First-principles data

Task: estimate the r²SCAN+rVV10 result for the band of the O-H stretch of weakly hydrogen-bonded OH bonded to Si (the higher in wavenumber of 2 such; 2 modes per cell) at the reacting site before the step O-SiMe3* + AlMe3 → O-AlMe2* + SiMe4 (earlier: SiMe3(NMe2) binds at O-H and loses NMe2 as HNMe2) on α-cristobalite SiO2(101) with 4.9 single silanols per nm² (1.6 nm² cell) (remark: such values missed their lab check in r2SCAN+rVV10; rough for a hydrogen-bonded group).
Answer: anharmonic wavenumber (Morse estimate) 3556 cm-1

Task: estimate the r²SCAN+rVV10 result for the band of the O-H stretch of hydrogen-bonded OH bonded to two Al and Ru (the lower in wavenumber of 2 such; one mode per cell) at the reacting site after the step O-H* + RuCp2 → O-Ru(C5H5)* + CpH on (0001)-oriented α-Al2O3 with a hydroxylated surface (15.3 bridging OH sites/nm²) (1.4 nm² cell) (remark: such values missed their lab check in r2SCAN+rVV10; the product may have lower forms; rough for a hydrogen-bonded group).
Answer: anharmonic wavenumber (Morse estimate) 3294 cm-1